DFT results

With r²SCAN, we obtain for Ac4SeS3Br4 (I-42m) a static k value of 12.4.

With r²SCAN, we obtain for MgLiCuZn (F-43m) (remark: without LO-TO splitting) a highest phonon wavenumber at q = 0 (without LO–TO splitting) of 362 1/cm.